First-principles data

crystal, space group, system, method, "minimum vertical separation between the two lowest conduction bands near the CBM (HSE06, up to 5 eV) [eV]"
CdIn3GeN5, C2221, carriers: electrons, HSE06 hybrid DFT, 2.49